1. V dopant at the coincident-lattice interphase boundary between Cu(111) and body-centred cubic Ta(110), most compressed Cu site, 0.78 nm² per solute atom, 14:10 surface-cell supercell match, 10.2° in-plane twist, strain of 3.1% and -2.7% applied to Ta: r²SCAN (remark: not checked against measurements; an idealized interface, with no sites tried inside the Ta) E_seg relative to a substitutional site in bulk Cu (negative if bound) 0.01 eV
2. slab model of the orthorhombic Pca21 HfO2 (111) surface (free-standing, 6 cation layers), polarization ∥ c, OH⁻ on +P and H⁺ on −P, 1 of each per 45 Å² cell, with 2 Gd_Hf and 1 O vacancy, dopants placed mid-slab: r²SCAN+rVV10 (remark: not checked against measurements; the doped film is only metastable) doping reaction energy (reactant: bixbyite Gd2O3, by-product: monoclinic HfO2) 0.307 eV per Gd
3. isolated Zr adatom at the B-type step (triangular microfacet) on Hf(0001): transition-state theory on RPBE with PBEsol's prefactor (remark: the same calculation in r2SCAN+rVV10 missed its lab check on barriers; the program warned about an electronic state; the prefactor is assumed, and may be tenfold off; only a scale, as the barrier is under 3 kT) kex,down per path (T = 250 °C) 1.5e+11 s⁻¹, kex,down per path (T = 400 °C) 2.4e+11 s⁻¹
4. amorphous Ga-Zn oxide (Ga:Zn = 1:5), O atom (bonded to 4 Zn; 2.83 Å from the defect) at an O vacancy holding one H (charge +1; as H on metal; the missing O was bonded to 5 Zn; nearest metals Zn at 2.1 Å, Zn at 2.1 Å, Zn at 2.4 Å, Zn at 2.4 Å and Zn at 2.8 Å): r²SCAN (remark: such values missed their lab check; a learned potential made the glass) ¹⁷O quadrupole coupling C_Q (eQV_zz/h) 2.66 MHz, EFG tensor asymmetry 0.14